Calculated properties

| Compound | Space group | System | Functional | Remark | Result |
|---|---|---|---|---|---|
| LN-type zinc metatitanate | - | H interstitial defect (Hᵢ) | r2SCAN with HSE06 band edges | - | (1+/0) level relative to the valence band maximum 3.84 eV; (1+/0) level's depth below the conduction band minimum 0.73 eV |
| Y2O3 | Ia-3 | N migration by the interstitial mechanism, bixbyite, charge -3 | r²SCAN | In r2SCAN a form with the displaced host atom further from the guest, or the host further rearranged, lies up to 0.3 eV below the lowest compact form | 3D migration barrier 2.09 eV |
| As₁.₂₅Ni₀.₇₅Se₃ | P2₁/c | random alloy | HSE06 | The cell didn't keep the structure that is given, since its atoms moved up to 1.1 Å from their sites and it was strained by 7%, so its values are those of a distorted form | calculated band-gap energy 0.33 eV |
| TaFeB | P-62m | (11-21) surface, ending in 2 B over 2 Ta | r²SCAN | - | electron work function 4.56 eV |
| indium niobate (InNbO₄) | C2/m | Ti-on-Nb substitution (Ti_Nb) | r2SCAN with HSE06 band edges | further charges may be stable | unpaired-spin count for q = 0 1; unpaired-spin count for q = -1 0.00 |
| Hf2Zn | I4/mmm | neutral Zn vacancy, Zn-rich | r²SCAN | - | unrelaxed formation energy E_f 1.77 eV |
| bismuth-IV(101) | - | Bi termination above Bi and Bi | r2SCAN+rVV10 | - | vertical relaxation of surface bismuth (negative towards the centre of the slab) -0.22 Å |
| magnesium niobium oxide Mg₃Nb₆O₁₁ | P3̄m1 | (0001)-oriented surface, Mg termination above 3 O, from the bulk band edges | r²SCAN | - | electron affinity (EA) 2.97 eV |
| Ge₃As₂Se₆(011̄8) | R3̄m | a half layer of Ge termination above Se, Ge, Se and As, from the bulk band edges | r2SCAN+rVV10 | - | ionisation energy 4.66 eV |
| yttrium oxyhydroxide (YO(OH)) | P2₁/m | neutral H vacancy (V_H), in the hydrogen-rich limit | r²SCAN | - | ΔE_f 2.77 eV |
| InGaZnO4 | P2/m | Ga on Zn's site next to interstitial H, an ordered alloy | PBE0 | at or just beyond a band edge in HSE06 | (2+/0) level relative to the valence band maximum 3.54 eV; (2+/0) level's depth below the conduction band minimum 0.14 eV |
| Ir₀.₄₉₂Co₀.₅₀₈ | Fm3̄m | random alloy | r²SCAN | - | volume per atom 12.7 Å³ per atom |